Simulation summary

## a rearranged form of bare β-Ga2O3(010), after adsorbing 7.3 HBr per nm², 1.37 nm² cell
HSE06//r²SCAN+rVV10 results
remark: a rebuilt layer, which a real surface needn't reach
shift of the vacuum level from the unmodified surface (against the potential deep in the slab): 0.42 eV

## Si(111), each top Si atom capped by one H, after adsorption of 3.5 HCl nm⁻², 1.15 nm² cell
r²SCAN+rVV10 results
remark: a rebuilt layer, which a real surface needn't reach; this method missed its lab check on level shifts
shift of the vacuum level from the unmodified surface (against the potential deep in the slab): 0.45 eV

## HCl-dosed hydroxylated m-HfO2(001), 7.6 bridging OH/nm² before dosing and 1.9 HCl/nm² adsorbed, 1.05 nm² cell
rev-vdW-DF2//r²SCAN+rVV10 results
shift of the vacuum level from the unmodified surface (against the potential deep in the slab): 0.43 eV

## rearranged configuration of a-Al2O3 with surface OH after HCl adsorption at 0.9 molecules/nm², 1.11 nm² cell
r²SCAN+rVV10 results
remark: a rebuilt layer, which a real surface needn't reach; one patch of a glass that a learned potential made
shift of the vacuum level from the unmodified surface (against the potential deep in the slab): 0.94 eV

## β-phase Si3N4(0001) with 6.0 nm⁻² NH2 and 6.0 nm⁻² NH, with 6.0 nm⁻² NH2 exchanged for Cl, 1.50 nm² cell
RPBE//r²SCAN+rVV10 results
shift of the vacuum level from the unmodified surface (against the potential deep in the slab): 2.20 eV

## initially bare anatase TiO2(101) surface at an adsorbed HBr coverage of 3.4 nm⁻², 1.16 nm² cell
r²SCAN+rVV10 results
shift of the vacuum level from the unmodified surface (against the potential deep in the slab): 0.75 eV